Simulation summary

SrCaZrTiO6 (space group Pmm2) by PBEsol => calculated density 4.607 g/cm3, avg. NN distance r_NN 2.032 Å, unit-cell parameter a 5.579 Å, unit-cell parameter b 5.590 Å, c-axis length 4.193 Å, mean Ca-site bond distance (CN = 12) 2.841 Å
Ga6Al2TeSe7 (space group P3m1), -1% biaxial strain in the (10-10) plane by SevenNet-l3i5+D3(BJ) (machine-learned potential) => total energy per atom referenced to zero strain 0.840 meV per atom, half-trace of the in-plane stress tensor (compression negative) -0.556 GPa
Sn2Au7Rb4 (space group No. 166) by PBE => D(E) averaged from about 0.4 eV below to about 0.4 eV above E_F 0.263 states/eV per atom
TiNaSi2O6 pyroxene (space group No. 15) by SCAN => maximum local spin moment 0.859 Bohr magnetons
Sc2GeSiO7 (space group No. 8) by PBEsol => volume 12 Å3/atom
Cd2ZnS2Se (space group No. 156) by PBE (remark: without LO-TO splitting) => maximum zone-center phonon frequency (no LO-TO splitting) 303 1/cm
Cd2HgS2Se (space group No. 44) by Stillinger-Weber (force field) => G_VRH 32.13 GPa, VRH Young's modulus 81.62 GPa, Poisson's ratio (Hill) 0.270, polycrystalline longitudinal sound velocity 4.096 km s⁻¹, polycrystalline shear wave velocity 2.298 km s⁻¹, Debye temperature from elastic constants 257.5 K
ZrHf3S5Se3 (space group No. 6), +4.5% [100] uniaxial strain by LDA => volume 22 Å3/atom
Al2Ce2GeSi (space group No. 44), uniaxially strained by +2% along [001], zero transverse strain by PBE => spin polarization near the Fermi level 79.31 %, maximum local spin moment 0.728 Bohr magnetons, total energy per atom referenced to zero strain 4.117 meV per atom, uniaxial stress σ (positive in tension) 2.927 GPa
ZrCl4 (space group No. 13), -1.2% biaxial strain parallel to (001) by r2SCAN+rVV10 => calculated min. direct gap 3.969 eV
cubic SrF2 (space group Fm-3m) by PBEsol => calculated density 4.371 g/cm3, avg. NN distance r_NN 2.493 Å, unit-cell parameter a 5.758 Å, mean Sr-site bond distance (CN = 8) 2.493 Å; vs lab value: density = 4.24 g/cm³ (theoretical full density), a = 5.78 Å
AlGa2NP2 (space group No. 44) by PBE => volume 17 Å3/atom